First-principles data

GGA-PBEsol predicts that WSiC2 (P3m1, trigonal) has a unit-cell edge length a of 3.090 angstrom, a c-axis length of 5.587 angstrom, a ρ_calc of 8.479 g cm⁻³, a mean NN distance of 1.931 angstrom, a distance from carbon to the closest atom in its first coordination shell of 1.877 angstrom and a largest C–ligand distance in the first coordination shell of 2.096 angstrom.
rigid-ion Morse (force field) predicts that Li4TiO4 (Cmcm) (+1% uniaxial strain along [001]) has a cell volume per atom of 10.2 Å3/atom.